substitutional Au on the Nb site in amorphous NbN, site average
functional: RPBE on r²SCAN geometries
remark: not checked against measurements; a learned potential made the glass; only 1 site gave a value; sites were chosen for an easy hop of the host's atom
hopping barrier to a neighbouring vacant Nb site: 0.23 eV